Task: estimate the PBEsol ΔSCF on r2SCAN+rVV10 geometries result for a surface Ge atom (bonded to 3 Ge, and to Hf of the adsorbate; 0.4 Å below the adsorbate-free surface's top heavy atom) beside intact adsorbed HfCp(NMe2)3 on bare Ge(100) p(2×2) surface with tilted dimers (adsorbed at an areal density of 0.78/nm²) (remark: its lab check passed, but had no case like this; partly dissociated, with a bond stretched by over 18%; a 3p hole stands in for the 3d one).
Answer: Ge 3d5/2 BE (vs. E$_{vac}$ of the adsorbate-free surface, one-point calibration to experiment) 33.24 eV and Ge 3d5/2 relative binding energy (substrate line set to zero) -0.58 eV